{"compound": "Hf₆N₅", "space_group": "C2/m", "system": "(101̄)-oriented surface, outermost layer Hf₆N₅, subsurface Hf₆N₅", "method": "r²SCAN", "surface formation energy [J/m2]": 1.67}
{"compound": "PrRh₂P₂", "space_group": "P4/nmm", "system": "(101)-oriented surface, outermost layer a half layer of Pr, subsurface RhP", "method": "r²SCAN", "surface formation energy [J/m2]": 1.23}
{"compound": "HfZr₃O₈", "space_group": "P1̄", "system": "(102)-oriented surface, outermost layer 4 O, subsurface 2 O", "method": "r²SCAN", "surface formation energy [J/m2]": 1.51}
{"compound": "YNiAl₂", "space_group": "Cmcm", "system": "(100)-oriented surface, outermost layer YNiAl₂, subsurface YNiAl₂", "method": "r²SCAN", "surface formation energy [J/m2]": 1.80}